- MgBe4Se5 in I-4, #82: r2SCAN+rVV10 cell volume per atom 18.6 Å3/atom
- Ge2WO6 in P4_2/mnm, #136: r2SCAN+U cell volume per atom 10.1 Å3/atom
- Ac2Nb2O7 in Fd-3m, #227: DFT-r2SCAN cell volume per atom 14.6 Å3/atom
- PaS in Fm-3m, #225: DFT-r2SCAN cell volume per atom 21.0 Å3/atom